First-principles data

Q: What does HSE06 give for MgS2(001) (Pa-3) (thickness t = 9.1 Å)?
A: The surface energy per unit area is 0.4 J m⁻².

Q: What does PET-OMat-S (machine-learned potential) give for RuZr5(100) (C2/m) (thickness t = 20.5 Å)?
A: The surface energy per unit area is 1.4 J m⁻².

Q: What does GGA-PBEsol give for the (010) surface of Y3Ag2Si4 (C2/m) (8.4 Å film)?
A: The surface energy per unit area is 1.4 J m⁻².

Task: estimate the vdW-DF-C09 result for HfMoNiTi(110) (P4mm) (thickness t = 6.7 Å).
Answer: surface energy per unit area 2.6 J m⁻²

Task: estimate the SevenNet-l3i5 (machine-learned potential) result for Cr8Ru5(10-11) (R-3m) (thickness t = 7.9 Å).
Answer: surface energy per unit area 2.4 J m⁻²

Q: What does HISS give for Fe8Si(101) (I4/mmm) (thickness t = 6.2 Å) (remark: doubtful: it includes the strain energy of another functional's geometry)?
A: The surface energy per unit area is 0.4 J m⁻².

Q: What does GGA-PBEsol give for Si4W3(100) (I4/mmm) (thickness t = 4.8 Å)?
A: The surface energy per unit area is 3.1 J m⁻².

Q: What does TM give for AsNSr2Zn(100) (P21/m) (thickness t = 6.5 Å) (remark: doubtful: it includes the strain energy of another functional's geometry)?
A: The surface energy per unit area is 0.7 J m⁻².

Q: What does GGA-PBEsol give for the (100) surface of Ru2CuAl6 (C2/m) (8.4 Å film)?
A: The surface energy per unit area is 1.7 J m⁻².

Q: What does HSE06 give for Pb2SSe(110) (P4/nmm) (thickness t = 12.3 Å)?
A: The surface energy per unit area is 0.1 J m⁻².

Q: What does GGA-PBEsol give for Mn5Si(110) (P4/mmm) (thickness t = 5.8 Å) (remark: doubtful)?
A: The surface energy per unit area is 2.8 J m⁻².

Q: What does r²SCAN give for Be2Se5Zn3(11-20) (R3m) (thickness t = 7.7 Å)?
A: The surface energy per unit area is 0.4 J m⁻².